Calculated properties

When CsHS2O7 (P-1) is calculated with DFT (r2SCAN), the electrons per atom (filled shells, O 2p) is 4.8 and the band centre from the valence band top (filled shells, O 2p) is -2.89 eV.

When Na2MgPt2O6 (C2/m) is calculated with DFT (r2SCAN), the electrons per atom (filled shells, Pt 5d) is 7.7, the band centre from the valence band top (filled shells, Pt 5d) is -3.45 eV, the electrons per atom (filled shells, O 2p) is 5.0 and the band centre from the valence band top (filled shells, O 2p) is -3.34 eV.